Calculated properties

chlorinated rutile TiO2(110), with 2.6 terminal Cl and 2.6 bridging Cl per nm², C atom (bonded to 3 H and O) of intact adsorbed MeOH, coverage 0.87 per nm² by r2SCAN+rVV10 => bond length C-H 1.09 Å, bond length C-O 1.44 Å, height above the adsorbate-free surface's top heavy atom 0.5 Å
clean Cu(100), C atom (in C2H6N; bonded to 3 H and N; one of 2 alike) of reacted Sn(NMe2)4 (split into C6H18N3Sn (on Cu) and C2H6N (on Cu)), coverage 0.99 per nm² by r2SCAN+rVV10 (remark: other products may be lower) => bond length C-H 1.10 Å, bond length C-N 1.46 Å, height above the adsorbate-free surface's top heavy atom 2.6 Å